Calculated properties

optB86b-vdW gives Pt$_5$Rh$_3$ (space group I4/mmm) (remark: doubtful: it includes the strain energy of another functional's geometry) a heat of formation of -0.01 eV atom⁻¹.
PET-OMAD-S (machine-learned potential) gives a neutral vacancy on the La sublattice in ZrLa$_3$Sb$_5$ (space group P6$_3$/mcm) (36-atom cell, from the pure elements) an E$_f$ of 3.52 eV.
r2SCAN meta-GGA gives a neutral Ca monovacancy (V_Ca) in BaCaGeS4 (space group No. 11) (56-atom cell) an average outward movement of the atoms coordinating the defect site of 0.153 angstrom and a largest host-atom relaxation distance of 0.496 angstrom.
SCAN gives RhSrO$_6$At (space group P312) a conduction-band effective mass of 1.39 mₑ.